Simulation summary

Formula	Symmetry	Theory	Bulk elastic modulus [GPa]
In₃La₉C₂	P3̄m1	DFT-r2SCAN	44